DFT results

## amorphous HfO2 with 6.7 OH per nm² plus the O-MoO2Br* groups left by O-H* + MoO2Br2 → O-MoO2Br* + HBr, reaction MoO2Br* + H2 → MoHOBr(OH)*, 1.19 nm² cell
optB88-vdW//r2SCAN+rVV10 results
remark: not checked against measurements; one patch of a glass that a learned potential made
Ea from the adsorbed state: 1.53 eV
transition-state level, with the zero of energy at the separated reactants: 1.39 eV
reaction energy with the products still adsorbed, referenced to the separated reactants: 0.53 eV

## clean tungsten (110) surface, reaction Ru(tmm)(CO)3 → C7H5O3Ru* + H* (by C-H scission; Ru(tmm)(CO)3 = tricarbonyl(trimethylenemethane)ruthenium) at a full inhibitor layer of aniline (bound by aniline → C6H6N* + ½ H2; 2.7 per nm²), less one molecule per cell,, 1.48 nm² cell, gas at 10 Pa
transition-state theory on rev-vdW-DF2//r2SCAN+rVV10 results
remark: not checked against measurements; with estimated vibrations
Arrhenius activation energy of the surface reaction starting from the adsorbed state at 250 °C: 0.47 eV
log10 of the rate constant from the adsorbed state in s⁻¹ at 250 °C: 8.6
log10 kr (reverse reaction, kr in s⁻¹) at 250 °C: 5.7
log10 of the reactive uptake coefficient at 250 °C: 0.0

## clean TiN(100), reaction Co(CO)3(NO) → Co(CO)3* + NO*, 1.16 nm² cell, gas at 10 Pa
transition-state theory on r2SCAN+rVV10 results
remark: this method missed its lab check on sticking probabilities; its electronic state is in doubt; the adsorbed molecule has a nearly broken bond; the saddle may be that of another motion; with estimated vibrations
log10 of the attempt frequency for reaction from the adsorbed state in s⁻¹ at 250 °C: 14.0
log10 of the rate constant from the adsorbed state in s⁻¹ at 250 °C: 1.2

## amorphous SiO2 with 4.1 OH/nm², dicarbonyl(methylcyclopentadienyl)(nitrosyl)molybdenum adsorbed on a full inhibitor layer of (dimethylamino)trimethylsilane (bound by SiMe3(NMe2) + H* → SiC3H9* + C2H7N; 2.8 per nm²), 1.45 nm² cell, gas at 10 Pa
transition-state theory on r2SCAN+rVV10 results
remark: not checked against measurements; one patch of a glass that a learned potential made; the slab has a lower form; with estimated vibrations
log10 of the equilibrium fractional coverage by the intact molecule at 250 °C, ignoring reactions: -9.4